compound  symmetry  method  result
HfPd₉Zr₂  P4/mmm  r²SCAN  elastic tensor component C11 273 GPa; elastic tensor component C12 150 GPa; elastic tensor component C13 148 GPa; elastic tensor component C33 273 GPa; elastic tensor component C44 98.3 GPa; elastic tensor component C66 98.8 GPa
Au₂Ge₂Mg₂Sr  R3̄m  r²SCAN  elastic tensor component C11 150 GPa; elastic tensor component C12 60.1 GPa; elastic tensor component C13 26.8 GPa; elastic tensor component C33 97.1 GPa; elastic tensor component C44 32.6 GPa; elastic tensor component C14 -7.9 GPa
MoSTe  R3m  r2SCAN+rVV10  elastic tensor component C11 176 GPa; elastic tensor component C12 42.8 GPa; elastic tensor component C13 15.7 GPa; elastic tensor component C33 50.5 GPa; elastic tensor component C44 20.0 GPa; elastic tensor component C14 4.9 GPa
Na7Al(CO3)2(HCO3)2F4  P-1  r²SCAN  elastic tensor component C44 29.7 GPa; elastic tensor component C55 26.9 GPa; elastic tensor component C66 31.4 GPa; elastic tensor component C14 2.1 GPa; elastic tensor component C15 3.7 GPa; elastic tensor component C16 -12.9 GPa